{"compound": "C6H16O14", "space_group": "P-1, No. 2", "system": "ε_biax = -1.5% in the (001) plane, all other strains zero", "method": "r²SCAN+D3(BJ)", "mean electron mass [m_e]": 0.67}
{"compound": "β-InSe", "space_group": "P6_3/mmc, No. 194", "system": "input structure in space group P63/mmc", "method": "PET-MAD-S 1.6+D3(BJ) (machine-learned potential)", "volume [Å³/atom]": 29}
{"compound": "CrO2Cl2", "space_group": "P21", "system": "at 1.5 GPa", "method": "rev-vdW-DF2", "volume [Å³/atom]": 19}
{"compound": "Pt3AgZn2", "space_group": "P4/mmm, No. 123", "method": "PET-OMAD-S (machine-learned potential)", "volume [Å³/atom]": 15}
{"compound": "GeBi2Sb2Te7", "space_group": "P-3m1, No. 164", "system": "-1.5% axial strain in the [11-20] direction", "method": "HSE06@PBE", "calculated band gap [eV]": 0.5}
{"compound": "VWO4", "space_group": "Pmc21", "method": "HSE06", "calculated band gap [eV]": 0.0}
{"compound": "FeSi", "space_group": "P2_1/c, No. 14", "method": "CHGNet 0.3.0 (machine-learned potential)", "volume [Å³/atom]": 11}
{"compound": "Sr4Ga3Si", "space_group": "Pmm2, No. 25", "method": "PET-MAD-S 1.6 (machine-learned potential)", "bulk modulus [GPa]": 35}
{"compound": "ordered Ru2Si0.5Ge0.5", "space_group": "Pmc2_1, No. 26", "method": "LDA", "density of states within about 0.4 eV of the Fermi level [states/eV per atom]": 0.846}
{"compound": "BaAu2Ge", "space_group": "P63/mmc", "method": "r2SCAN", "density of states within about 0.2 eV of the Fermi level [states/eV per atom]": 0.387}
{"compound": "BaCa5O6", "space_group": "C2/m, No. 12", "method": "r2SCAN", "volume [Å³/atom]": 15}
{"compound": "cadmoselite (CdSe)", "method": "SCAN+rVV10", "calculated smallest direct gap [eV]": 0.975, "experiment": "band gap = 1.74 eV (300 K)"}